{"compound": "4H-SiC", "system": "interstitial O complexed with a native C interstitial, 4H polytype, charge +1, spin 1/2, about Cs symmetry, nucleus: C with 1 O at 1.46 Å, 1 C at 1.48 Å and 2 Si at 1.86 Å, 1.48 Å from the atom with the most spin", "method": "HSE06", "isotropic HFCC for ¹³C [MHz]": -21.0, "anisotropic ¹³C HFC A_aniso (A∥ = A_iso + 2A_aniso) [MHz]": 4.05, "N↑ − N↓ in the atom's Voronoi cell [electrons]": 0.036, "l = 0 projected spin population in the atom's PAW sphere [electrons]": -0.003, "p-projected spin magnetization within the atom's PAW sphere [electrons]": 0.004}